Simulation summary

We ran r2SCAN meta-GGA on Al2 S4 Sr1 (I422) and found that its formation energy per atom is -1.7 eV per atom.

We ran r2SCAN+rVV10 on a Be1 Si1 Zr1(10$\bar{1}$2) slab (P6$_{3}$/mmc) and found that its workfunction is 4.5 eV.

When TiTcP (P-62m) is calculated with DFT (PBE), the cell volume per atom is 14 A^3/atom.

When the SiO$_{2}$(0.7 nm)/HfO$_{2}$(1.8 nm)/TiN structure having 1 Al and 2 Zr in its capping plane, 3 atom(s) missing from its oxygen plane and 4 missing from its contact plane is calculated with PBEsol rigid separation, the interfacial work of separation is 9.54 J/m².